compound & symmetry & system & method & remark & result \\
\hline
LaBiGa2O6 & R3 & - & hybrid DFT (HSE06) & without LO-TO splitting & top zone-centre optical mode 716 1/cm \\
Al4N2PSb & Pm & +1.5% uniaxial strain along [001], other dimensions held & HSE12 & - & D(E) averaged from about 0.2 eV below to about 0.2 eV above EF 0.092 states/eV per atom \\
ordered Sr0.5Ca0.5Sc2O4 & F-43m & - & DFT (r2SCAN) & - & lowest optical phonon frequency at Γ (imaginary shown as negative) 156.2 1/cm; direction-averaged optical dielectric constant 3.804; directionally averaged long-wavelength refractive index 1.950; birefringence Δn (ne − no) 0.000 \\
ZrCu2Ge & Fm-3m & - & rMS-RPBEl & - & atomic volume 15.1 Å3/atom \\